Calculated properties

indium phosphide (InP), interstitial Au (Auᵢ), charge state +1; PBEsol (partly with r2SCAN force constants) + T-matrix (remark: not checked against measurements; the defect's scattering is probably a little low; a charged defect's resonance can depend on the cell's size; rough, as an atom is too loosely held to be harmonic); lowest-lying phonon scattering resonance frequency, phase-shift derived, sharp or broad: 0.78 THz
3C-silicon carbide (space group F-43m), Ir atom occupying a Si lattice site (Ir_Si), charge state +1; HSE06 (partly with r2SCAN force constants) + T-matrix (remark: not checked against measurements; the defect's scattering is probably a little low; a charged defect's resonance can depend on the cell's size; from a small supercell, whose images affect the defect strongly); lowest-lying phonon scattering resonance frequency, phase-shift derived, sharp or broad: 3.5 THz